First-principles data

1. SrPbO3 (I4/mcm): r²SCAN mass per unit volume 7.664 g/cm³, mean NN distance 2.250 Å, lattice parameter a 5.864 Å, lattice constant c 8.642 Å, mean bond length between the Sr site and its 8 nearest neighbours 2.772 Å; vs experiment: SrPbO3 (perovskite, Pnma): density 7.828 g/cm³ (from unit-cell volume)
2. SnGeSeTe (R3m, rhombohedral), uniaxial strain ∥ [0001]: +2%: HSE06@PBE calculated Eg 0.69 eV